DFT results

| Crystal | Space group | System | Theory | Remark | Anisotropic component (A∥ − A_iso)/2 of the ⁹¹Zr hyperfine tensor [MHz] |
|---|---|---|---|---|---|
| HfZrO4 | Pc | Ga on Hf's site next to N on O's site, polar orthorhombic phase, Hf and Zr in alternate (001) planes, charge +1, spin 1/2, on the O site with 2 Hf and 1 Zr at a mean 2.11 Å, about C1 symmetry, nucleus: Zr with 7 O at 2.04 to 2.31 Å, 3.08 Å from the atom with the most spin | r2SCAN on HSE06 geometries | the isotropic part lacks core polarization; in a test radical the isotropic part was over 25% off the all-electron value | -2.74 |
| monoclinic zirconia | P2_1/c | Mg-Nb pair (Mg_Zr–Nb_Zr), charge -2, spin 1/2, about C1 symmetry, nucleus: Zr with 7 O at 2.06 to 2.28 Å, 3.44 Å from the atom with the most spin | DD-PBE0 on HSE06 geometries | hardly checked against measurements for such a metal; the isotropic part lacks core polarization | 0.52 |
| α-Al2O3 | R-3c | Si on Al's site next to Zr on Al's site, charge -1, spin 1/2, about C1 symmetry, nucleus: Zr with 6 O at 2.10 to 2.23 Å, part of the defect and with the most spin | DD-PBE0 on HSE06 geometries | hardly checked against measurements for such a metal; this charge is never the stable one; the orbital term is left out, and may be large; the isotropic part lacks core polarization | -20.3 |
| zircon-type ZrSiO4 | - | vacancy-vacancy pair (V_O–V_Si), charge -3, spin 1/2, about Cs symmetry, nucleus: Zr with 7 O at 2.14 to 2.30 Å, with the most spin | DD-PBE0 on HSE06 geometries | hardly checked against measurements for such a metal; the orbital term is left out, and may be large; the isotropic part lacks core polarization | -20.3 |
| ferroelectric orthorhombic hafnium oxide | - | Sc-Zr pair (Sc_Hf–Zr_Hf), charge 0, spin 1/2, about C1 symmetry, nucleus: Zr with 7 O at 2.02 to 2.29 Å, part of the defect, 3.73 Å from the atom with the most spin | PBEsol on HSE06 geometries | the electron may be partly the host's own; the isotropic part lacks core polarization | -0.06 |